DFT results

Crystal & Space group & System & Method & Formation energy [eV/atom] \\
\hline
Sn$_{2}$PtSe$_{6}$ & R$\bar{3}$, #148 & two-dimensional crystal, 1L nanosheet & rev-vdW-DF2 & -0.3 \\